Simulation summary

With RPBE ΔSCF on r²SCAN+rVV10 geometries, we obtain for a Cl atom (in AlCl2; bonded to Al, and to Ni of the surface) of reacted AlMeCl2 (split into AlCl2 (on Ni and Si) and CH3 (on Si)) on bare (010) surface of NiSi (space group Pnma, b < a and b < c) (areal coverage of 0.89 per square nanometer) (remark: its lab check passed, but had no case like this; the thin slab distorts; the surface is metastable, as it has a lower form; other products may be lower) a core-level Cl 2p3/2 binding energy (from the Fermi level, calibrated to one measured line) of 198.57 eV. Calculations on a Cl atom (bonded to Ta) of intact adsorbed TaCl5 on clean Rh(111) surface (areal coverage of 1.01 per square nanometer) with r²SCAN ΔSCF on r²SCAN+rVV10 geometries (remark: its lab check passed, but had no case like this; a charge-transfer final state, so the main line may lie higher) yield a core-level Cl 2p3/2 binding energy (from the Fermi level, calibrated to one measured line) of 197.74 eV.